Crystal & Space group & Functional & Density [g/cm³] & Energy above competing phases [meV/atom] & Cohesive energy [eV/atom] \\
\hline
MnAs2O6 & P-31m & r2SCAN & 5.32 & -15 & 4.42 \\